## bare Ru(0001), tricarbonyl(2,3-dimethylbutadiene)ruthenium adsorbed on a full inhibitor layer of 3-hexyne (bound by hexyne → C6H9* + ½ H2; 3.2 per nm²), less one molecule per cell,, 1.57 nm² cell
optB88-vdW//r2SCAN+rVV10 results
remark: not checked against measurements; the adsorbed precursor has a lower state, perhaps behind a barrier
molecular adsorption energy, E(surface + molecule) − E(surface) − E(molecule): -0.67 eV

## model ruthenium native oxide, disordered RuO₂ on Ru(0001), OH density 3.8 per nm², tricarbonyl(trimethylenemethane)ruthenium adsorbed on a full inhibitor layer of butanethiol (bound by BuSH + OH* → C4H9S* + H2O; 3.8 per nm²), less one molecule per cell,, 1.57 nm² supercell
r2SCAN+rVV10 results
remark: not checked against measurements; its electronic state is in doubt; one patch of a glass that a learned potential made; the reference layer relaxed to a lower form
molecular adsorption energy, E(surface + molecule) − E(surface) − E(molecule): -0.59 eV

## clean W(110) surface, HfCl4 adsorbed on a full inhibitor layer of diethyl sulfide (bound by Et2S → C2H5S* + C2H5*; 2.7 per nm²), 1.48 nm² supercell
rev-vdW-DF2//r2SCAN+rVV10 results
remark: not checked against measurements
molecular adsorption energy, E(surface + molecule) − E(surface) − E(molecule): -0.45 eV

## clean Cu(111) surface, H2O adsorbed on a full inhibitor layer of methanethiol (bound by MeSH → CH3S* + ½ H2; 6.1 per nm²), 1.48 nm² supercell
RPBE//r2SCAN+rVV10 results
remark: r2SCAN+rVV10 missed its lab check on layers' densities and losses
molecular adsorption energy, E(surface + molecule) − E(surface) − E(molecule): 0.05 eV

## clean Mo(110) surface, p-toluidine adsorbed, 1.12 nm² supercell
rev-vdW-DF2//r2SCAN+rVV10 results
remark: this method missed its lab check on desorption
molecular adsorption energy, E(surface + molecule) − E(surface) − E(molecule): -3.23 eV

## hydroxylated m-ZrO₂(1̄11), bridging OH coverage 4.5 nm⁻², H2O adsorbed on a full inhibitor layer of butanal (bound by butanal + H* → C4H9O*; 3.0 per nm²), 1.33 nm² supercell
optB88-vdW//r2SCAN+rVV10 results
remark: r2SCAN+rVV10 missed its lab check on layers' densities and losses
molecular adsorption energy, E(surface + molecule) − E(surface) − E(molecule): -1.24 eV

## methylated amorphous SiO2 (a model of SiOCH), with 2.8 Si-CH3 and 1.4 OH per nm², (3-aminopropyl)triethoxysilane adsorbed, 1.45 nm² cell
rev-vdW-DF2//r2SCAN+rVV10 results
remark: not checked against measurements; one patch of a glass that a learned potential made; the slab may have a lower form
molecular adsorption energy, E(surface + molecule) − E(surface) − E(molecule): -1.29 eV

## a-Si₃N₄ with 4.3 NH₂/nm² and 4.3 NH/nm², dicarbonyl(cyclopentadienyl)(ethyl)ruthenium adsorbed on a full inhibitor layer of acetylacetone (enol) (bound by Hacac + NH2* → C5H7O2* + NH3; 3.4 per nm²), less one molecule per cell,, 1.16 nm² supercell
rev-vdW-DF2//r2SCAN+rVV10 results
remark: not checked against measurements; one patch of a glass that a learned potential made; the slab has a lower form
molecular adsorption energy, E(surface + molecule) − E(surface) − E(molecule): -0.78 eV